DFT results

Formula; Symmetry; System; Functional; Wavenumber of the lowest-lying optical phonon at the Brillouin zone centre (negative if imaginary) [cm^-1]
ordered Si0.125Ge0.875; P-4m2, No. 115; uniaxial [110] strain of -2%; PBEsol; 66.45
Ca2La4Hf2ON; I4/mmm, No. 139; -; r2SCAN; -26.54